Simulation summary

| formula | space group | case | theory | remark | result |
|---|---|---|---|---|---|
| Tb2CrMnO6 | P2_1/c | - | PBE+U | - | lattice parameter a 5.370 Å; unit-cell parameter b 5.750 Å; c lattice constant 9.175 Å; lattice angle β of the conventional cell 125.2 degrees |
| CoFe2Ni | Cmmm | - | EAM (force field) | - | mean atomic volume 11.4 Å3/atom |
| TiSnS3Se | P3m1 | -4.5% biaxial strain in the (0001) plane | PBE+D3(BJ) | - | strain perpendicular to the (0001) plane 2.787 % |
| HfZrTiSiO8 | I-4m2 | -1% biaxial strain in the (110) plane | GW (G0W0 from PBE) | - | theoretical energy gap 5.94 eV |
| ordered HfGa0.5Al0.5 | Cmmm | -1% biaxial strain in the (010) plane | PBE | doubtful | ⟨vF⟩ 4.557 10⁵ m/s |
| SnWO5 | Cc | -1% uniaxial strain along [010] | PBEsol | - | mean atomic volume 11.9 Å3/atom |
| rutile nickel fluoride | - | - | PBE0 | - | net magnetic moment μ 0.00 μB/atom |
| W6ZnSiS6 | P-6 | - | PET-OMAD-S (machine-learned potential) | - | C44 12.08 GPa |